Simulation summary

Q: What does PET-OMat-S (machine-learned potential) give for tetragonal IrNi in P4/mmm?
A: The formation energy is 0.05 eV per atom.

Task: estimate the rev-vdW-DF2 result for Zn3H4O5 in P-3m1.
Answer: formation energy -1.24 eV per atom

Task: estimate the GGA-PBEsol result for monoclinic CsYGa4H4 in P2/m.
Answer: formation energy -0.26 eV per atom

Q: What does GGA-PBEsol give for rhombohedral K2SBr3I3 in R3m?
A: The formation energy is -0.86 eV per atom.

Task: estimate the rev-vdW-DF2 result for trigonal Hf2Ta2TiSe10 in P3m1.
Answer: formation energy -1.06 eV per atom

Task: estimate the GGA-PBEsol result for orthorhombic BaSrCu2O4 in Amm2 (remark: doubtful: it includes the strain energy of another functional's geometry).
Answer: formation energy -1.78 eV per atom

Q: What does TPSS give for monoclinic Hf4PtZn in C2/m (remark: doubtful: it includes the strain energy of another functional's geometry)?
A: The formation energy is -0.47 eV per atom.

Task: estimate the MACE-MPA-0 (machine-learned potential) result for CdSn3O4 in Cm (remark: doubtful: it includes the strain energy of another functional's geometry).
Answer: formation energy -1.23 eV per atom

Q: What does GGA-PBE give for trigonal Ta2VC3 in P-3m1?
A: The formation energy is -0.57 eV per atom.

Task: estimate the MACE-MPA-0 (machine-learned potential) result for trigonal AlBN2 in P3m1.
Answer: formation energy -0.97 eV per atom

Task: estimate the DFT-LDA result for monoclinic Ta3VO10 in Pm.
Answer: formation energy -2.98 eV per atom

Task: estimate the DFT-LDA result for rhombohedral PbSiGe2 in R3m.
Answer: formation energy 0.19 eV per atom

Q: What does SevenNet-0 (machine-learned potential) give for trigonal Cd2HgZnSe4 in P3m1?
A: The formation energy is -0.53 eV per atom.

Q: What does r²SCAN give for rhombohedral Pd4Ni3 in R-3m (ferromagnetic configuration) (remark: doubtful: it includes the strain energy of another functional's geometry)?
A: The formation energy is 0.03 eV per atom.

Q: What does GGA-PBEsol give for orthorhombic ZrSi in Cmmm?
A: The formation energy is -0.64 eV per atom.
Measurements on ZrSi (FeB type, Pnma) find a formation enthalpy of -37 kcal/mol (298 K).

Q: What does GGA-PBEsol give for rhombohedral Cr2AlNbS6 in R3?
A: The formation energy is -0.88 eV per atom.